Calculated properties

Compound & Symmetry & System & Method & Remark & Result & experimental value \\
\hline
trigonal SnSi$_{2}$Ge$_{3}$ & P3m1 & Al substitutional on Sn, 1 out of 4 & PBEsol & doubtful & ΔE$_{sub}$ -0.19 eV & - \\
CdHgS2 & R3m & Ga substituting for Hg, 1 in 7 & PBE & - & lattice parameter along the a axis 4.214 angstrom; lattice constant c 20.49 angstrom; average distance from the dopant site to its 4 nearest neighbors 2.346 angstrom; ΔV/V (per-atom volumes) -0.688 % & - \\
monoclinic scandium indium aluminum nitride (Sc$_{2}$InAl$_{2}$N$_{5}$) & C2/m & (100) surface, 17.6 Å thick film & SevenNet-l3i5 (machine-learned potential) & - & E$_{surf}$ 2.10 J/m^2 & - \\
Hf2Si2PI & P4mm & - & LDA & - & DOS near E$_{F}$ (about ±0.4 eV) 0.259 states/eV per atom & - \\
MnFe3Co4B4 & Amm2 & - & r2SCAN & - & net magnetization 1.17 μB/atom & - \\
trigonal PbSnSSe & P3m1 & - & PET-OMAD-S (machine-learned potential) & - & elastic stiffness c44 30.46 GPa; VRH Poisson's ratio 0.234; longitudinal wave velocity of the polycrystalline aggregate 2.872 km s⁻¹; v$_{t}$ (polycrystal) 1.692 km s⁻¹; Debye temperature from elastic constants 187.1 K & - \\
monoclinic tin platinum sulfide (SnPtS$_{4}$) & P2/m & two-dimensional (2D) nanosheet, number of layers: 2 & HSE06@PBE & - & ionisation energy 6.70 eV & - \\
r-BN & R3m & - & rev-vdW-DF2 & - & formation energy per atom -1.37 eV atom⁻¹ & formation enthalpy = -247.6 kJ/mol (r-BN (rhombohedral), 298 K, derived from measured w-BN to r-BN transformation enthalpy, transformation enthalpy calorimetry) \\
beta-hafnium nitride bromide & R-3m & two-dimensional (2D) nanosheet, number of layers: 3 & HSEsol & - & ionisation energy 6.86 eV & - \\
Cd5Sn & R32 & neutral Cd vacancy (next to 9 Cd and 3 Sn), 24-atom cell, Sn-rich & PBEsol & - & defect formation energy 0.13 eV & - \\
tetragonal CoAu intermetallic & P4/mmm & - & RPBE & - & bulk modulus 147 GPa & - \\
trigonal Mg$_{2}$SSe & P3m1 & (11-20) surface, 8.3 Å thick film & PW91 & - & EA 3.35 eV & - \\
PdAuSn8 & C222 & (010) surface, 17.4 Å film & PBE & doubtful: it includes the strain energy of another functional's geometry & E$_{surf}$ 0.41 J/m^2 & - \\
germanium dioxide & - & (101) thin film, ~7 Å thick, outermost O replaced by S & LDA & - & EA 5.37 eV & - \\
schafarzikite-type NiSb$_{2}$O$_{4}$ & - & neutral Ni vacancy, calculated in a cell of 28 atoms & PBEsol0 & not the ground state & computed largest eigenvalue gap in the neighborhood of the Fermi level 2.292 eV; computed E$_{gap}$ (HOMO-LUMO) 2.292 eV; net μ$_{spin}$ per cell 4 μ_B; max. atomic spin moment m$_{s}$ 1.693 μ_B & - \\
Sc2TiSiO7 & Cm & - & LDA & - & volume 11.9 Å3/atom & - \\
tetragonal Cs$_{4}$F$_{2}$ICl & P4/m & Se substitutional on Cl, 1 out of 4 & PBEsol & - & lattice parameter along the a axis 8.421 angstrom; lattice constant c 4.010 angstrom; average distance from the dopant site to its 8 nearest neighbors 3.665 angstrom; ΔV/V (per-atom volumes) 1.754 % & - \\
orthorhombic tungsten molybdenum silicide (W$_{2}$MoSi$_{6}$) & C222 & (001) surface, 13.2 Å thick film & PBEsol & - & WF 4.33 eV & - \\
hexagonal molybdenum tin sulfide (MoSnS$_{4}$) & P-6m2 & Ta substitutional on Sn, 1 out of 4 & r²SCAN+D3(BJ) & - & computed E$_{gap}$ (HOMO-LUMO) 0.000 eV & - \\
monoclinic Ge$_{3}$Sn$_{2}$SiN$_{8}$ & Pm & - & PBE & - & volume 13.7 Å3/atom & - \\
GaAl2NAs2 & Imm2 & - & LDA & - & DOS near E$_{F}$ (about ±0.2 eV) 0.033 states/eV per atom & - \\
monoclinic magnesium zinc sulfide (Mg$_{5}$ZnS$_{6}$) & C2/m & neutral Mg vacancy (site 1 of 3), calculated in a cell of 24 atoms & r2SCAN & - & computed largest eigenvalue gap in the neighborhood of the Fermi level 2.382 eV; computed E$_{gap}$ (HOMO-LUMO) 0.000 eV & - \\
Sc4InN5 & C2/m & (100) surface, 18.4 Å film & r²SCAN+D3(BJ) & doubtful: so small a gap may close between the k-points & computed E$_{g}$ 0.02 eV & - \\
orthorhombic silver copper sulfide & Cmcm & (010) surface, 13.4 Å thick film & SevenNet-l3i5 (machine-learned potential) & - & E$_{surf}$ 0.29 J/m^2 & - \\
Al4PAs3 & Cm & (010) surface, 7.9 Å film & PBEsol & - & computed E$_{g}$ 1.64 eV & - \\
tetragonal cobalt hafnium silicide (Co$_{2}$HfSi$_{2}$) & I4/mmm & (100) surface, 7.4 Å thick film & PBE & doubtful: it includes the strain energy of another functional's geometry & E$_{surf}$ 2.61 J/m^2 & - \\
HfZrSe4 & I-4m2 & (100) surface, 10.5 Å film & HSE06 & - & computed E$_{g}$ 1.18 eV & - \\
orthorhombic cobalt monosilicide & Pnma & - & LDA & - & formation energy per atom -0.66 eV atom⁻¹ & CoSi (FeSi type, P213): formation enthalpy = -24 kcal/mol \\
diamond cubic silicon & - & substitutional Ga, 1 out of 54 & PBEsol & doubtful & ΔE$_{sub}$ 0.66 eV & - \\
monoclinic manganese phosphorus trisulfide & C2/m & - & optB88-vdW & not the ground state & net magnetization 0.99 μB/atom & - \\
ZnS & R3m & Cl substituting for S (site 1 of 3), 1 in 12 & LDA & - & lattice parameter along the a axis 3.771 angstrom; lattice constant c 27.64 angstrom; average distance from the dopant site to its 4 nearest neighbors 2.477 angstrom; ΔV/V (per-atom volumes) 2.322 % & - \\
monoclinic MgCd$_{5}$S$_{3}$Se$_{3}$ & Pm & neutral Se vacancy (next to 4 Cd), 24-atom supercell, referenced to the pure elements & PBE & doubtful: it includes the strain energy of another functional's geometry & defect formation energy 2.10 eV & - \\